PBEsol predicts that Sn₄PbMgSe₆ [P2/m] (+1.2% shear strain between [001] and [010]) has a lowest Γ-point phonon frequency excluding acoustic modes (imaginary reported as negative) of 31.49 cm-1.

PET-OMat-S (machine-learned potential) gives Co₃Ni [Pm3̄m] (on the lattice of MoCo3) a lowest Γ-point phonon frequency excluding acoustic modes (imaginary reported as negative) of 153.0 cm-1.

HSE06 gives In₃As₂ [R3̄m] (on the lattice of Sc3As2) (remark: without LO-TO splitting) a highest-frequency Γ mode without LO–TO splitting of 162 cm-1.

PBEsol on HSE06 bands + spin-orbit coupling predicts that ordered Mg₀.₅Zn₀.₅S₀.₅Se₀.₅ [Pmm2] (-1% biaxial strain in the (001) plane) has an electron mobility (directional average, 300 K) of 346.9 cm² V⁻¹ s⁻¹, an electron mobility μ_n (avg. in strained plane, T = 300 K) of 344.6 cm² V⁻¹ s⁻¹, an out-of-plane electron mobility at 300 K under in-plane strain of 351.4 cm² V⁻¹ s⁻¹, a directionally averaged hole mobility at 300 K of 35.65 cm² V⁻¹ s⁻¹, a hole mobility at 300 K averaged over directions in the strained plane of 41.88 cm² V⁻¹ s⁻¹ and a component of the hole mobility tensor normal to the strained plane at 300 K of 23.17 cm² V⁻¹ s⁻¹.

r²SCAN gives ordered Ge₀.₂Si₀.₈C [Imm2] (on the lattice of SnSi4C5) an average nearest-neighbor distance of 1.929 Å and an avg. NN distance at the Ge site (4 neighbors) of 2.006 Å.

CAM-B3LYP gives Ba6SnGeO2 [Fm-3m] (remark: doubtful: the cell and its end members may not have kept one structure) a ΔH_mix relative to Ba₃SnO (Pm3̄m) and Ba₃GeO (Pm3̄m) of 2.742 meV atom⁻¹.

rVV10 predicts that ordered VS₀.₅SeTe₀.₅ [P3m1] has a bulk modulus B of 38 GPa.

PET-OMat-S (machine-learned potential) predicts that KMoCl6 [R-3] has a volume per atom of 31.3 Å3/atom.

PET-OMAD-S (machine-learned potential) predicts that PtLaGe₃ [I4mm] has a lowest Γ-point phonon frequency excluding acoustic modes (imaginary reported as negative) of 47.85 cm-1.

HSE06 predicts that YSrB₂O₆ [R3̄] (remark: doubtful: the average over energy may be far from the value at the Fermi level itself, and can even change the other way) has an average DOS within approximately ±0.2 eV of the Fermi level of 0.630 states/eV per atom.

GFN1-xTB (tight binding) predicts that ordered Ga₀.₅Al₀.₅P [P4̄m2] (+1% biaxial strain in the (001) plane, other dimensions held) has a strain energy per atom of 2.108 meV atom⁻¹ and a mean biaxial stress (tension positive) of 1.498 GPa.

MACE-MPA-0 (machine-learned potential) gives CaAg3Ga2 [Cmmm] an E_form of -0.26 eV/atom.

LDA gives Cd₂Pd [I4/mcm] (remark: doubtful: it includes the strain energy of another functional's geometry) an E_form of -0.25 eV/atom.

DD-r2SCANH gives K2NiF4-type SnBa₂O₄ (+1.5% uniaxial strain along [100]) a calculated minimum direct energy gap of 5.618 eV.

RS-DDH+SOC predicts that MgZn4Se5 [I-4m2] (on the lattice of MgZn4S5) has a calculated band gap of 3.26 eV.

HSE06 gives ScAlN2 [R-3m] a calculated minimum direct energy gap of 3.872 eV.